formula	system	theory	remark	result
gaseous MoCl5(NCO)⁺	doublet, rearranged, cation of: pentachloro(isocyanato)molybdenum	ωB97X-D3(BJ)	-	Hirshfeld charge on Mo 0.77 e; Hirshfeld q_min(Cl) -0.01 e; maximum Hirshfeld partial charge among the Cl atoms 0.13 e; net Hirshfeld spin population at the Mo site 0.75; lowest spin population on an individual chlorine atom from Hirshfeld analysis 0.00; maximum Hirshfeld spin population on a single Cl atom 0.10
gaseous MoI5⁻	triplet, anion of: molybdenum pentaiodide	ωB97X-D3(BJ)	-	Hirshfeld charge on Mo 0.30 e; Hirshfeld q_min(I) -0.35 e; maximum Hirshfeld partial charge among the I atoms -0.20 e; net Hirshfeld spin population at the Mo site 1.70; lowest spin population on an individual iodine atom from Hirshfeld analysis 0.02; maximum Hirshfeld spin population on a single I atom 0.12
gaseous Mo(NtBu)F⁻	triplet, anion of: (tert-butylimido)fluoromolybdenum	ωB97X-D3(BJ)	-	Hirshfeld charge on Mo -0.06 e; Hirshfeld partial charge of the tert-butylimido (NtBu) ligand -0.52 e; Hirshfeld charge on F -0.42 e; net Hirshfeld spin population at the Mo site 2.12; Hirshfeld fragment spin of the tert-butylimide ligand -0.13; net Hirshfeld spin population at the F site 0.01
gaseous Mo(O2CH)3	name: tris(formato)molybdenum	ωB97X-D3(BJ)	-	Hirshfeld charge on Mo 0.71 e; Hirshfeld charge on each formato ligand -0.24 e; net Hirshfeld spin population at the Mo site 2.62; Hirshfeld spin population on each formato ligand 0.13
gaseous Mo(OH)	name: hydroxomolybdenum	ωB97X-D3(BJ)	-	Hirshfeld charge on Mo 0.27 e; sum of Hirshfeld atomic charges over the OH ligand -0.27 e; net Hirshfeld spin population at the Mo site 4.86; Hirshfeld spin population on the hydroxo ligand 0.14
gaseous MoO2Cl2	name: dichlorodioxomolybdenum	ωB97X-D3(BJ)	-	Hirshfeld charge on Mo 0.89 e; net charge on each O atom from Hirshfeld population analysis -0.30 e; net charge on each Cl atom from Hirshfeld population analysis -0.15 e
gaseous MoH(CO)⁻	quintet, anion of: carbonylhydridomolybdenum	ωB97X-D3(BJ)	a ground state's spin is unsure	Hirshfeld charge on Mo -0.14 e; Hirshfeld charge on H -0.33 e; Hirshfeld partial charge on the carbonyl (CO) ligand -0.53 e; net Hirshfeld spin population at the Mo site 3.96; net Hirshfeld spin population at the H site 0.03; Hirshfeld spin density on the CO ligand 0.01
gaseous Mo(O)EtCl⁻	doublet, rearranged, anion of: chloro(ethyl)oxomolybdenum	ωB97X-D3(BJ)	-	Hirshfeld charge on Mo 0.48 e; Hirshfeld charge on O -0.44 e; Hirshfeld charge on Cl -0.41 e; net Hirshfeld spin population at the Mo site 0.87; net Hirshfeld spin population at the O site 0.01; net Hirshfeld spin population at the Cl site 0.08
gaseous MoO2Me⁺	singlet, cation of: methyldioxomolybdenum	ωB97X-D3(BJ)	-	Hirshfeld charge on Mo 1.29 e; net charge on each O atom from Hirshfeld population analysis -0.19 e; sum of Hirshfeld atomic charges over the CH3 ligand 0.08 e
gaseous MoPhCl5⁺	doublet, rearranged, cation of: pentachloro(phenyl)molybdenum	ωB97X-D3(BJ)	-	Hirshfeld charge on Mo 0.69 e; Hirshfeld q_min(Cl) -0.01 e; maximum Hirshfeld partial charge among the Cl atoms 0.10 e; net Hirshfeld spin population at the Mo site 0.77; lowest spin population on an individual chlorine atom from Hirshfeld analysis 0.00; maximum Hirshfeld spin population on a single Cl atom 0.08
gaseous Mo(NtBu)2Cl⁻	singlet, anion of: bis(tert-butylimido)chloromolybdenum	ωB97X-D3(BJ)	-	Hirshfeld charge on Mo 0.31 e; Hirshfeld charge on each tert-butylimido ligand -0.46 e; Hirshfeld charge on Cl -0.40 e
gaseous Mo(EtCp)(NO)⁺	doublet, cation of: (ethylcyclopentadienyl)(nitrosyl)molybdenum	ωB97X-D3(BJ)	-	Hirshfeld charge on Mo 0.66 e; EtCp ligand charge (Hirshfeld) 0.45 e; Hirshfeld charge on the nitrosyl ligand -0.10 e; net Hirshfeld spin population at the Mo site 1.39; Hirshfeld spin population on the ethylcyclopentadienyl ligand 0.15; Hirshfeld spin population on the nitrosyl ligand -0.55
gaseous MoH2	name: molybdenum dihydride	ωB97X-D3(BJ)	-	Hirshfeld charge on Mo 0.34 e; net charge on each H atom from Hirshfeld population analysis -0.17 e; net Hirshfeld spin population at the Mo site 3.97; Hirshfeld spin density on each hydrogen atom 0.01
gaseous Mo(iPrCp)2⁺	quartet, cation of: bis(isopropylcyclopentadienyl)molybdenum	ωB97X-D3(BJ)	-	Hirshfeld charge on Mo 0.59 e; Hirshfeld charge on each isopropylcyclopentadienyl ligand 0.21 e; net Hirshfeld spin population at the Mo site 2.57; Hirshfeld spin population on each isopropylcyclopentadienyl ligand 0.21
gaseous MoCp2Br⁻	singlet, anion of: bromobis(cyclopentadienyl)molybdenum	ωB97X-D3(BJ)	-	Hirshfeld charge on Mo 0.34 e; Hirshfeld charge of each Cp ring -0.46 e; Hirshfeld charge on Br -0.42 e
gaseous Mo(OMe)3⁺	singlet, cation of: trimethoxomolybdenum	ωB97X-D3(BJ)	a ground state's spin is unsure	Hirshfeld charge on Mo 0.83 e; Hirshfeld q(OMe) per ligand 0.06 e
gaseous MoHF2	name: difluorohydridomolybdenum	ωB97X-D3(BJ)	-	Hirshfeld charge on Mo 0.69 e; Hirshfeld charge on H -0.14 e; net charge on each F atom from Hirshfeld population analysis -0.27 e; net Hirshfeld spin population at the Mo site 2.82; net Hirshfeld spin population at the H site 0.01; Hirshfeld spin density on each fluorine atom 0.08
gaseous Mo(CO)2(PF3)⁻	doublet, anion of: dicarbonyl(trifluorophosphine)molybdenum	ωB97X-D3(BJ)	-	Hirshfeld charge on Mo -0.14 e; sum of the C and O Hirshfeld charges in each carbonyl ligand -0.30 e; Hirshfeld charge on the PF3 ligand -0.26 e; net Hirshfeld spin population at the Mo site 0.92; spin population of each coordinated CO from Hirshfeld analysis 0.03; Hirshfeld spin population on the trifluorophosphine ligand 0.02
gaseous MoH5	name: molybdenum pentahydride	ωB97X-D3(BJ)	-	Hirshfeld charge on Mo 0.53 e; Hirshfeld q_min(H) -0.14 e; maximum Hirshfeld partial charge among the H atoms -0.07 e; net Hirshfeld spin population at the Mo site 0.98; Hirshfeld spin density on each hydrogen atom 0.00
gaseous MoCp2(OMe)⁺	singlet, cation of: bis(cyclopentadienyl)(methoxo)molybdenum	ωB97X-D3(BJ)	-	Hirshfeld charge on Mo 0.60 e; least positive Hirshfeld charge on one cyclopentadienyl ligand 0.23 e; most positive Hirshfeld charge on one cyclopentadienyl ligand 0.24 e; q_Hirshfeld(OMe) -0.06 e
gaseous MoCp⁺	triplet, cation of: (cyclopentadienyl)molybdenum	ωB97X-D3(BJ)	-	Hirshfeld charge on Mo 0.82 e; Cp ligand charge (Hirshfeld) 0.18 e; net Hirshfeld spin population at the Mo site 1.83; integrated spin density on the cyclopentadienyl moiety (Hirshfeld partitioning) 0.16
gaseous MoO(acac)2⁺	doublet, cation of: bis(acetylacetonato)oxomolybdenum	ωB97X-D3(BJ)	-	Hirshfeld charge on Mo 0.95 e; q_Hirshfeld(terminal O on central Mo) -0.26 e; Hirshfeld charge on each acetylacetonato ligand 0.15 e; net Hirshfeld spin population at the Mo site 0.85; unpaired spin population on the terminal O of the central Mo from Hirshfeld analysis -0.04; Hirshfeld spin population on each acetylacetonato ligand 0.09
gaseous Mo(cod)(CO)3	name: tricarbonyl(1,5-cyclooctadiene)molybdenum	ωB97X-D3(BJ)	-	Hirshfeld charge on Mo 0.31 e; Hirshfeld charge on the 1,5-cyclooctadiene ligand 0.09 e; minimum Hirshfeld charge on a single CO ligand -0.14 e; most positive stockholder (Hirshfeld) charge on a single carbon monoxide ligand -0.13 e
gaseous MoCpBr	name: bromo(cyclopentadienyl)molybdenum	ωB97X-D3(BJ)	-	Hirshfeld charge on Mo 0.42 e; Cp ligand charge (Hirshfeld) -0.15 e; Hirshfeld charge on Br -0.27 e; net Hirshfeld spin population at the Mo site 1.75; integrated spin density on the cyclopentadienyl moiety (Hirshfeld partitioning) 0.21; net Hirshfeld spin population at the Br site 0.04
gaseous MoCp2F⁺	singlet, cation of: bis(cyclopentadienyl)fluoromolybdenum	ωB97X-D3(BJ)	-	Hirshfeld charge on Mo 0.63 e; Hirshfeld charge of each Cp ring 0.30 e; Hirshfeld charge on F -0.23 e
gaseous Mo(EtCp)H2⁻	quintet, anion of: (ethylcyclopentadienyl)dihydridomolybdenum	ωB97X-D3(BJ)	a ground state's spin is unsure	Hirshfeld charge on Mo 0.06 e; EtCp ligand charge (Hirshfeld) -0.53 e; Hirshfeld charge of each terminal hydrogen attached directly to the central molybdenum -0.27 e; net Hirshfeld spin population at the Mo site 3.52; Hirshfeld spin population on the ethylcyclopentadienyl ligand 0.37; unpaired spin population on each terminal H of the central Mo from Hirshfeld analysis 0.06
gaseous Mo(allyl)(CO)2⁻	singlet, anion of: (allyl)dicarbonylmolybdenum	ωB97X-D3(BJ)	-	Hirshfeld charge on Mo 0.30 e; Hirshfeld fragment charge q(allyl) -0.52 e; minimum Hirshfeld charge on a single CO ligand -0.41 e; most positive stockholder (Hirshfeld) charge on a single carbon monoxide ligand -0.37 e
gaseous Mo(CO)4(SMe2)	name: tetracarbonyl(dimethyl sulfide)molybdenum	ωB97X-D3(BJ)	-	Hirshfeld charge on Mo 0.23 e; minimum Hirshfeld charge on a single CO ligand -0.18 e; most positive stockholder (Hirshfeld) charge on a single carbon monoxide ligand -0.08 e; Hirshfeld charge on the dimethyl sulfide ligand 0.23 e
gaseous MoCp2⁻	doublet, anion of: bis(cyclopentadienyl)molybdenum	ωB97X-D3(BJ)	-	Hirshfeld charge on Mo 0.29 e; Hirshfeld charge of each Cp ring -0.65 e; net Hirshfeld spin population at the Mo site 0.84; Hirshfeld spin population on each cyclopentadienyl ligand 0.08
gaseous Mo(PF3)2⁻	doublet, anion of: bis(trifluorophosphine)molybdenum	ωB97X-D3(BJ)	-	Hirshfeld charge on Mo -0.12 e; Hirshfeld charge on each trifluorophosphine ligand -0.44 e; net Hirshfeld spin population at the Mo site 1.01; Hirshfeld spin population on each trifluorophosphine ligand 0.00
gaseous MoCp(allyl)⁺	quartet, cation of: (allyl)(cyclopentadienyl)molybdenum	ωB97X-D3(BJ)	a ground state's spin is unsure	Hirshfeld charge on Mo 0.65 e; Cp ligand charge (Hirshfeld) 0.24 e; Hirshfeld fragment charge q(allyl) 0.11 e; net Hirshfeld spin population at the Mo site 2.62; integrated spin density on the cyclopentadienyl moiety (Hirshfeld partitioning) 0.20; Hirshfeld spin population on the allyl ligand 0.18
gaseous Mo(PF3)	name: (trifluorophosphine)molybdenum	ωB97X-D3(BJ)	a ground state's spin is unsure	Hirshfeld charge on Mo 0.18 e; Hirshfeld charge on the PF3 ligand -0.18 e; net Hirshfeld spin population at the Mo site 3.86; Hirshfeld spin population on the trifluorophosphine ligand 0.14